B3LYP-D4/C-PCM gives the aqueous cleavage of the Si-H bond of Si(SiH3)(NH2)(OH)-H (a cluster model of silicon with nitrogen) by OH⁻ (3 further explicit waters, etchant at 1 mol/L, associative path) (remark: this method missed its lab check) a Gibbs energy rise at 25 °C (between the two points that set ωB97M-V's barrier) of 55.8 kJ/mol. r²SCAN-D4//PBE0-D3(BJ) gives the gas-phase reaction Co(C5Me5)2 → Co(C5Me5) + C5Me5 (remark: not checked against measurements; a ground state's spin is unsure) a bond dissociation enthalpy at 298 K of 407.2 kJ/mol.